Calculated properties

formula; space group; method; reflectance (λ = 450 nm) [%]; reflectance (λ = 550 nm) [%]; reflectance (λ = 633 nm) [%]; reflectance (λ = 650 nm) [%]
TiZrAsP; P-6m2; r2SCAN meta-GGA; 45; 48; 51; 50
LaAu5Ga2Sn; P4/mmm; r2SCAN meta-GGA; 55; 55; 55; 56
Al2Mg3; Cmmm; r2SCAN meta-GGA; 86; 85; 85; 86
ordered Zr0.5Ti0.5Ni; R-3m; r2SCAN meta-GGA; 46; 52; 54; 54
Y2CmN3; P-3m1; r2SCAN meta-GGA; 25; 26; 27; 27
CrHfAs2; P-3m1; r2SCAN meta-GGA; 42; 39; 44; 45
ZrWSi; Pnma; r2SCAN meta-GGA; 48; 52; 52; 52
RhFeBa2O6; Fm-3m; r2SCAN+U; 23; 16; 26; 27